We ran HSE06 on Ge substituting for Si (site 3 of 4) in SiO2 in P21/c (1 in 16) and found that its substitution energy E_sub is 3.89 eV.
When the (11-20) surface of CaAu2AgAl2 in P-3m1 (11.1 Å film) is calculated with rMS-RPBEl (remark: doubtful: it includes the strain energy of another functional's geometry), the γ_surf is 1.00 J m⁻².
We ran r2SCAN+D3(BJ)-ATM+SOC on mercury substituting for aluminum in Al2SrSe4 in Cccm (1 in 16) (remark: doubtful: it includes the strain energy of another functional's geometry) and found that its substitution energy E_sub is 3.50 eV.
We ran r²SCAN on tellurium substituting for iodine (3-fold site) in BeRbI3 in C2/m (1 in 18) and found that its total spin moment per cell is 1 μ_B and its largest atomic spin magnetic moment is 0.376 μ_B.
When the PtMo (110) surface in Pmma (5.8 Å film) is calculated with MEAM (force field), the γ_surf is 2.70 J m⁻².
We ran LDA on the Al2GaAs3 (100) surface in Pmn21 (4.0 Å film) and found that its ionization energy is 5.60 eV.
When the SnGe3 (100) surface in P2/m (13.6 Å film, hydrogen-capped) is calculated with r²SCAN (remark: doubtful: the gap is so narrow that the bands may be crossed or inverted), the theoretical bandgap is 0.12 eV.
We ran rev-vdW-DF2 on the PdRb2F6 (111) surface in Fm-3m (14.8 Å film) and found that its ionization energy is 6.97 eV.
We ran HSE06 on the ZrYP2 (11-20) surface in R-3m (13.3 Å film) (remark: doubtful: it includes the strain energy of another functional's geometry) and found that its γ_surf is 1.59 J m⁻².
When Cu5Ag2 in I4/mmm is calculated with EAM (force field), the G_H is 44.86 GPa, the aggregate Young's modulus Y (VRH) is 121.4 GPa, the elastic stiffness constant C11 is 226.4 GPa, the elastic stiffness constant C12 is 85.89 GPa, the elastic stiffness constant C13 is 123.3 GPa and the elastic stiffness constant C33 is 143.8 GPa.
We ran SevenNet-l3i5 (machine-learned potential) on Cs2Ag4BrCl5 in Amm2 and found that its B_0 is 8 GPa.
We ran SevenNet-l3i5 (machine-learned potential) on CaTl2I4 in C2/m and found that its average volume per atom is 43.3 Å^3/atom.
We ran PBEsol+DMFT on Pd4Ni2Si7Ge in Cm and found that its theoretical bandgap is 0.00 eV.
We ran HISS+SOC on the YGeS (100) surface in P4/nmm (11.2 Å film) and found that its WF is 4.33 eV.
We ran BLYP on a (100)-oriented film of NiS2 (about 9 Å thick, with Te for the outermost S) and found that its WF is 4.10 eV.
We ran GFN1-xTB (tight binding) on a neutral Si vacancy (site 10 of 13) in Ge2Si13C in Cm (32-atom cell) (remark: doubtful: a label or description may not fit the structure that was computed) and found that its mean density of states in a window of roughly ±0.4 eV centred on E_F is 0.288 states/eV per atom.